Sr$_2$Nb$_2$O$_7$(010) (Cmc2$_1$)/Bi$_2$O$_2$Se(103) (I4/mmm) was studied in r2SCAN+rVV10 with HSE06 band edges, where its valence band offset ΔE$_v$ (positive if lower in Bi$_2$O$_2$Se) equals -2.22 eV and its conduction band offset ΔE$_c$ (positive if lower in Bi$_2$O$_2$Se) equals 0.884 eV.
Within r2SCAN+rVV10, the (221) face of MgZr$_3$N [Pm$\bar{3}$m] is found to have a work function of 3.76 eV.
Within DFT-r2SCAN, Hf$_2$ReAl [P4/mmm] is found to have a V/N of 18.0 Å³ per atom.
Lu$_2$Zr$_4$Ga$_3$N$_3$ [Cmcm] was studied in DFT-r2SCAN, where its formation enthalpy equals -1.28 eV atom⁻¹.
Within r2SCAN+rVV10, a GaN(10$\bar{1}$0) (P6$_3$mc)/6H SiC(10$\bar{1}$0) junction, lattice match 3 is found to have a shortest interatomic distance across the interface of 1.74 Å and a potential step due to the interface dipole of -1.07 eV.
Within DFT-r2SCAN, Ga$_2$Ti$_2$O$_7$ [C2/m] is found to have a ρ of 4.42 g cm⁻³, an energy relative to the most stable decomposition products of 26 meV atom⁻¹ and a cohesive energy of 5.91 eV atom⁻¹.
a GaSb(110) (F$\bar{4}$3m)/ZnTe(110) (F$\bar{4}$3m) junction was studied in r2SCAN+rVV10, where its work of interfacial separation equals 1.07 J/m2, its shortest interatomic distance across the interface equals 2.59 Å and its potential step due to the interface dipole equals -0.0324 eV.
an orthorhombic InGaN₂(110) [wurtzite (10-10)]/tetragonal potassium tetrachloroplatinate (201) stack was studied in r2SCAN+rVV10, where its work of interfacial separation equals 0.499 J/m2, its shortest interatomic distance across the interface equals 2.59 Å and its potential step due to the interface dipole equals 1.18 eV.
a MoP(0001) (P$\bar{6}$m2)/4H SiC(0001)A junction, lattice match 3 was studied in r2SCAN+rVV10 (remark: this method failed a lab check: work of separation), where its work of interfacial separation equals 5.63 J/m2.
Li on a Ge(110) substrate was studied in r2SCAN with HSE06 band edges, where its Φ$_{Bn}$ equals 0.264 eV and its Φ$_{Bp}$ equals 0.389 eV.
Within r2SCAN+rVV10 with HSE06 band edges, YCu$_5$(10$\bar{1}$0) (P6/mmm)/AlN(11$\bar{2}$0) (P6$_3$mc) (remark: this method failed a lab check: a barrier's change between two metals on one substrate) is found to have a Φ$_{Bn}$ of 2.64 eV and a Φ$_{Bp}$ of 3.01 eV.
Pm-3m LaSn3(100) on Fm-3m NaF(100) was studied in r2SCAN+rVV10 (remark: this method failed a lab check: work of separation), where its work of interfacial separation equals 0.386 J/m2.